PBEsol on HSE06 geometries run on GaN, Cu-for-Ga substitution, charge +1, spin 3/2, about C3v symmetry, nucleus: Ga with 4 N at 1.94 to 1.95 Å, 5.51 Å from the atom with the most spin, mean of 3 alike (remark: the isotropic part lacks core polarization) finished: gallium-69 contact hyperfine constant = -3.72 MHz, axial hyperfine coupling constant b of ⁶⁹Ga (with A∥ = a + 2b) = 0.16 MHz